Calculated properties

| formula | case | functional | remark | result |
|---|---|---|---|---|
| amorphous Ga-Zn-O with Ga:Zn = 1:2 | Zn atom (bonded to 4 O; 3.00 Å from the defect) at an O vacancy holding one H (charge -1; as H on metal; the missing O was bonded to 2 Ga and 1 Zn; nearest metals Zn at 1.6 Å, Ga at 1.8 Å, Zn at 3.0 Å, Ga at 3.2 Å and Zn at 3.3 Å) | r²SCAN | not checked against measurements; a learned potential made the glass; metals trap two of the electrons, and in HSE06 such forms are almost never as stable as charge +1; without the cell's charged background, about 0.2 eV higher per unit of positive charge; with the core hole its sign may differ | initial-state chemical shift of the Zn 1s binding energy from its mean in the defect-free film 0.14 eV; ΔEB(Zn 1s, initial state) with respect to the same site in the defect-free cell 0.03 eV |
| gas-phase reaction SiH3(OiPr) → SiH2(OiPr) + H | - | a collision-limit estimate on CCSD(T)//PBE0-D3(BJ) | not checked against measurements | log10 k∞ (s⁻¹), upper bound, 200 °C -25.9; log10 k∞ (s⁻¹), upper bound, 300 °C -18.5; log10 k∞ (s⁻¹), upper bound, 400 °C -13.2 |